Simulation summary

r²SCAN gives Au<sub>2</sub>YZr in #38 an Y–Au nearest-neighbor distance of 2.90 Å and a Zr–Au nearest-neighbor distance of 2.93 Å.